DFT results

Within PBEsol, hexagonal LuTeH (P6̄m2) is found to have a hole mass (harmonic mean over directions) of 0.144 m_e, a shear modulus (Hill average) of 62.83 GPa, a Young's modulus (Hill average) of 149.4 GPa, an elastic constant C11 of 151.7 GPa, an elastic constant C12 of 40.58 GPa and an elastic constant C13 of 43.70 GPa.
rhombohedral Cs₂KAl₃Bi₃H₃ (R3) was studied in LDA, where its hole mass (harmonic mean over directions) equals 0.129 m_e, its shear modulus (Hill average) equals 17.66 GPa, its Young's modulus (Hill average) equals 43.87 GPa, its highest zone-centre vibration of the computed cell equals 1656 cm⁻¹, its energy of mixing from CsAlBiH and KAlBiH in the P3m1 structure equals 1.729 meV/atom and its Poisson's ratio (Hill average) equals 0.242.